formula	case	theory	distance from Sr to As (the 3 nearest As among the neighbors of Sr and of its starting site) [Å]	distance from Sr to As (the 4th nearest As among the neighbors of Sr and of its starting site) [Å]
zinc blende gallium(III) arsenide	substitutional Sr impurity at the Ga site, net charge -1, off-centre Sr in the optimised geometry	r2SCAN	2.89	2.92